First-principles data

Ta2FeB2 in P4/mbm, neutral B vacancy, 30-atom cell
functional: DFT-PBEsol
density of electronic states g(E) within roughly 0.4 eV on either side of the Fermi level: 0.503 states/eV per atom
spin polarisation near the Fermi level: 34.33 %
total spin moment per cell: 7.749 μB
largest local magnetic moment (spin contribution): 1.482 μB

L10 VIr in P4/mmm, Ru_Ir, sublattice concentration 1/16
functional: DFT-r2SCAN
remark: doubtful: the cells may differ in a second way, such as a distortion that only some of them made, so their differences needn't come from the stated change
avg. dopant–NN distance (12 neighbors): 2.700 angstrom

trigonal Ba2Sr7 in P-3m1, V_Sr[0] (next to 3 Ba and 5 Sr), supercell of 36 atoms
functional: DFT-PBEsol
density of electronic states g(E) within roughly 0.4 eV on either side of the Fermi level: 1.410 states/eV per atom

hexagonal Pd3Ag in P6_3/mmc
functional: r²SCAN-L
density of electronic states g(E) within roughly 0.2 eV on either side of the Fermi level: 1.175 states/eV per atom

Mg2Pd2Ga3, (001) slab, thickness: approx. 12 Å, indexing: ordered cell
functional: DFT-HSE06
calculated bandgap energy: 0.0 eV

monoclinic CaHOAt in C2/m, Te_At, sublattice concentration 1/8
functional: DFT-HSE06
remark: doubtful
total spin moment per cell: 0.000 μB
largest local magnetic moment (spin contribution): 0.000 μB

monoclinic Zn2AlInN2O2 in Pc
functional: MACE-MPA-0 (machine-learned potential)
K_0: 127 GPa

rhombohedral KIrF6 (11-20) in R-3m, 3.8-Å-thick slab
functional: HISS
ionization energy: 9.3 eV

USb in Pm-3m, (110) surface, 10.4 Å film
functional: DFT-HSE06
density of electronic states g(E) within roughly 0.2 eV on either side of the Fermi level: 0.259 states/eV per atom
spin polarisation near the Fermi level: 37.11 %
largest local magnetic moment (spin contribution): 2.738 μB

monoclinic ordered In0.625Al0.375Sb in Pm, V_In[0] (site 4 of 5), 32-atom cell, μ_i = μ_i(pure element)
functional: DFT-PBEsol
remark: doubtful
E_form: 2.1 eV

rhombohedral SrNiCuGa in R3m, Li_Cu, sublattice concentration 1/8
functional: DFT-PBEsol
energy of substitution: 0.2 eV

Cr2As in P4/nmm, (100) surface, 5.2 Å film
functional: DFT-PBEsol
remark: doubtful
mean nearest-neighbour distance: 2.400 angstrom
film thickness t from the outermost nuclear positions: 3.767 angstrom
minimum atomic pair distance r_min: 2.369 angstrom

orthorhombic NaNpCO5 in Pmn2_1, V_O[0] (site 1 of 4), supercell of 32 atoms
functional: SOGGA11
total spin moment per cell: 8 μB
largest local magnetic moment (spin contribution): 2.110 μB

trigonal Nb2CN (11-20) in P3m1, 7.7-Å-thick slab
functional: DFT-HSE06
density of electronic states g(E) within roughly 0.2 eV on either side of the Fermi level: 0.334 states/eV per atom

Sn2Ge7Si7 in Pm, Sb substituting for Sn (next to 3 Ge and 1 Si), 1 in 4
functional: r²SCAN+rVV10
calculated energy gap between occupied and unoccupied states: 0.000 eV

α-Rb2Te (010), 11.0-Å-thick slab
functional: DFT-HSE06
ionization energy: 3.6 eV
observed: Rb2Te (phase not stated): ionisation energy 3.7 eV (photoemission threshold)